Simulation summary

Within r2SCAN+rVV10, an F atom (bonded to P) of intact adsorbed PF5 on (0001)-oriented α-Al2O3 with its surface hydroxylated to 15.3 bridging OH per nm² (at a coverage of 0.73/nm²) (remark: at best metastable, as a reacted form is lower; a bond of the surface opens) is found to have an internuclear distance of the fluorine-phosphorus bond of 1.58 angstrom and a perpendicular height above the outermost heavy atom of the adsorbate-free substrate of 3.9 angstrom.